Calculated properties

Q: What does r²SCAN give for Ir6Ru2V (#12)?
A: The N(E_F) including spin-orbit coupling is 0.95 per eV per atom and the cohesion energy calculated with SO coupling is 6.32 eV per atom.

Q: What does r2SCAN+rVV10 give for Te5Y (#63)?
A: The N(E_F) including spin-orbit coupling is 0.29 per eV per atom.

Task: estimate the r2SCAN+rVV10 result for Ba2Sc2Bi2P (I4/mmm).
Answer: N(E_F) including spin-orbit coupling 0.85 per eV per atom

Task: estimate the r2SCAN+rVV10 result for Cl5La4Tl (#12).
Answer: N(E_F) including spin-orbit coupling 0.09 per eV per atom